Q: What does GGA-PBEsol give for Ge3C (space group R-3m) (+0.8% (0001) biaxial strain)?
A: The electronic density of states near the Fermi level (within about 0.2 eV) is 0.096 states/eV per atom, the strain energy is 1.298 meV atom⁻¹ and the ⟨σ_∥⟩ (tension positive) is 1.584 GPa.